Calculated properties

compound, case, functional, remark, kt² [%]
Li/Y co-substituted wurtzite ZnO with cation-site fractions of 16.7% Li and 16.7% Y, "zero stress, one Zn32Li8Y8O48 special quasirandom structure (SQS)", DFT (LDA), not checked against measurements, 11.9
wurtzite-structure GaN with 33.3% of its cation sites occupied by Sc, "(0001) layer biaxially strained by 0%, one Ga32Sc16N48 quasirandom cell, no configurational averaging", DFT (LDA), not checked against measurements, 10.8